DFT results

bcc Mo Σ13 (431)[-111] symmetric tilt grain boundary containing C, 1 solute atom per 1.01 nm² by r²SCAN (remark: not checked against measurements) -> free-surface segregation energy from an interstitial site in bulk Mo (negative if bound) (solute left where the cleavage finds it) -1.53 eV